{"compound": "SiH3(NMe2) adsorbed on amorphous HfO2 with 6.7 F per nm²", "system": "coverage 0.84 per nm², intact", "method": "HSE06-D3//r²SCAN+rVV10", "remark": "not checked against measurements; one small patch, and a learned potential made the glass; the surface is metastable, as it has a lower form", "adsorption energy (negative if bound) [eV]": -1.43}
{"compound": "SiH3(NMe2) adsorbed on fluorinated anatase TiO2(101), with 5.2 terminal F and 5.2 bridging F per nm²", "system": "coverage 0.86 per nm², intact", "method": "rev-vdW-DF2//r²SCAN+rVV10", "remark": "not checked against measurements; the gap nearly closes, so it's sensitive to the cell and method", "adsorption energy (negative if bound) [eV]": -0.62}
{"compound": "HNMe2 adsorbed on Ge(100)-(2×1), with one Cl on each dimer atom", "system": "coverage 0.78 per nm², intact", "method": "rev-vdW-DF2//r²SCAN+rVV10", "remark": "not checked against measurements", "adsorption energy (negative if bound) [eV]": -0.52}
{"compound": "HfCl4 adsorbed on bare Cu2O(111)", "system": "coverage 0.81 per nm², intact", "method": "rev-vdW-DF2//r²SCAN+rVV10", "remark": "not checked against measurements; partly dissociated, with a bond stretched by over 18%; the gap nearly closes, so it's sensitive to the cell and method; a bond of the surface opens", "adsorption energy (negative if bound) [eV]": -3.24}
{"compound": "O3 adsorbed on Ru(0001), with a full layer of H in fcc hollows", "system": "coverage 0.99 per nm², intact", "method": "vdW-DF2", "remark": "not checked against measurements; at best metastable, as a reacted form is lower in r2SCAN+rVV10; a bond of the surface opens", "adsorption energy (negative if bound) [eV]": -1.33}
{"compound": "Hf(MeCp)2Me(OMe) adsorbed on 4H-SiC(0001), with one OH on each top Si atom", "system": "coverage 0.56 per nm², intact", "method": "ωB97M-V//r²SCAN+rVV10", "remark": "not checked against measurements; an idealized termination", "adsorption energy (negative if bound) [eV]": -0.85}
{"compound": "NH on an initially clean (111) surface of CoSi₂, topmost layers Si-Co-Si", "system": "coverage 0.91 per nm², intact", "method": "rev-vdW-DF2", "remark": "not checked against measurements; a bond of the surface opens", "adsorption energy (negative if bound) [eV]": -4.81}
{"compound": "PCl₃ on NH-covered TiN(111) (θ = 1 ML NH, next-layer N sites)", "system": "coverage 1.08 per nm², intact", "method": "vdW-DF2", "remark": "not checked against measurements; an idealized termination", "adsorption energy (negative if bound) [eV]": -0.44}
{"compound": "acetone adsorbed on α-cristobalite SiO2(101) with 2.4 OSiMe3 and 2.4 OH per nm²", "system": "coverage 0.61 per nm², intact", "method": "r²SCAN+rVV10", "remark": "not checked against measurements; distant slab atoms move, so it may depend on the cell's size; one of several forms of this termination; at best metastable, as a reacted form is lower in r2SCAN+rVV10", "adsorption energy (negative if bound) [eV]": -0.68}
{"compound": "CoI2 adsorbed on Co(0001)", "method": "rev-vdW-DF2", "remark": "this method missed its lab check", "adsorption energy (negative if bound) [eV]": -4.23, "formation energy (against Co(s), HI(g) and H2(g)) [eV]": -3.15}
{"compound": "SiMe3(OEt) adsorbed on diamond(100)-(2×1), with one H on each dimer atom", "system": "coverage 0.99 per nm², intact", "method": "HSE06-D3//r²SCAN+rVV10", "remark": "not checked against measurements", "adsorption energy (negative if bound) [eV]": -0.52}
{"compound": "C₂H₆ on 1 ML H-capped Si(110) (one H atop each top Si)", "system": "coverage 0.80 per nm², intact", "method": "RPBE-D3//r²SCAN+rVV10", "remark": "not checked against measurements", "adsorption energy (negative if bound) [eV]": -0.18}
{"compound": "W(CO)6 adsorbed on bare C54-TiSi2(001)", "system": "coverage 0.64 per nm², intact", "method": "optB88-vdW", "remark": "not checked against measurements; the thin slab distorts; the surface is metastable, as it has a lower form; at best metastable, as a reacted form is lower in r2SCAN+rVV10", "adsorption energy (negative if bound) [eV]": -2.83}
{"compound": "RuCp2 adsorbed on bare rutile SnO2(110)", "system": "coverage 0.78 per nm², intact", "method": "rev-vdW-DF2//r²SCAN+rVV10", "remark": "not checked against measurements; depends on the slab's thickness", "adsorption energy (negative if bound) [eV]": -1.07}
{"compound": "CH3 adsorbed on Si-terminated HfSi(210) (axes b < c < a)", "method": "rev-vdW-DF2", "remark": "this method missed its lab check", "adsorption energy (negative if bound) [eV]": -1.97, "formation energy (against CH4(g) and H2(g)) [eV]": 0.49}
{"compound": "acetylacetone (enol) adsorbed on hydroxylated bixbyite In2O3(111), with 3.4 bridging OH per nm²", "system": "coverage 0.56 per nm², intact", "method": "HSE06-D3//r²SCAN+rVV10", "remark": "not checked against measurements; at best metastable, as a reacted form is lower in r2SCAN+rVV10; a bond of the surface opens", "adsorption energy (negative if bound) [eV]": -1.31}
{"compound": "Ti(OMe)4 adsorbed on Si0.5Ge0.5(100)-(2×1), with one H on each dimer atom", "system": "coverage 0.82 per nm², intact", "method": "HSE06-D3//r²SCAN+rVV10", "remark": "not checked against measurements; one random arrangement of the alloy; counts from the monomer, though the vapour can be largely dimers", "adsorption energy (negative if bound) [eV]": -0.68}
{"compound": "adsorbed SiH₄ on β-Ga₂O₃(010) after fluorination to 2.9 terminal plus 8.7 bridging F per nm²", "system": "coverage 0.73 per nm², intact", "method": "r²SCAN+rVV10 in VASP", "remark": "not checked against measurements; the surface is metastable, as it has a lower form", "adsorption energy (negative if bound) [eV]": -0.65}
{"compound": "MoO₂ adsorbate on the mixed molybdenum/nitrogen termination of beta-Mo₂N(001)", "method": "r²SCAN+rVV10//rev-vdW-DF2", "remark": "the same calculation in rev-vdW-DF2 missed its lab check", "adsorption energy (negative if bound) [eV]": -6.55, "formation energy (against Mo(s), H2O(g) and H2(g)) [eV]": -2.11}
{"compound": "tBuCOOH adsorbed on β-Si3N4(0001) with 6.0 F and 6.0 NH per nm²", "system": "coverage 0.67 per nm², intact", "method": "ωB97M-V//r²SCAN+rVV10", "remark": "not checked against measurements", "adsorption energy (negative if bound) [eV]": -0.83}
{"compound": "Al(C2H5)2F adsorbed on Al/Co-terminated CoAl(110)", "method": "rev-vdW-DF2", "remark": "this method missed its lab check; some starts fell apart, so it may be short-lived", "adsorption energy (negative if bound) [eV]": -1.81, "formation energy (against Al(s), CH4(g), HF(g) and H2(g)) [eV]": -0.30}
{"compound": "MoCl5 adsorbed on W(110), with half a layer of O in threefold hollows (2×1)", "system": "coverage 0.88 per nm², intact", "method": "rev-vdW-DF2", "remark": "not checked against measurements; at best metastable, as a reacted form is lower in r2SCAN+rVV10", "adsorption energy (negative if bound) [eV]": -1.89}
{"compound": "HCOOH on Ir(111) bearing a (2×2) quarter layer of O at fcc sites", "system": "coverage 0.98 per nm², intact", "method": "vdW-DF2", "remark": "not checked against measurements", "adsorption energy (negative if bound) [eV]": -0.67}
{"compound": "NH3 adsorbed on bare Ni(111)", "system": "coverage 1.20 per nm², intact", "method": "r²SCAN+rVV10", "remark": "this method missed its lab check", "adsorption energy (negative if bound) [eV]": -1.06}